Simulation summary

* Co<sub>3</sub>RuSi<sub>4</sub>Y<sub>2</sub> [No. 115]: PET-OMat-S (machine-learned potential) C<sub>44</sub> 93.33 GPa, largest normal-mode wavenumber at the simulation cell's Brillouin-zone center 437.4 cm-1, Poisson's ratio (Hill) 0.251, v<sub>L</sub> (polycrystal) 6.445 km/s, S-wave velocity of the polycrystalline material 3.716 km/s, Debye temperature Θ<sub>D</sub> from the average sound velocity 495.5 K